DFT results

## Lu3O6Rh (R-3, rhombohedral)
HSE06 with spin-orbit coupling results
Rashba character of the spin texture around the conduction band minimum in HSE06: 0.00 %
ΔE_valley (VBM, HSE06): 0.000 meV
E_g^dir − E_g (HSE06+SOC): 0.00 eV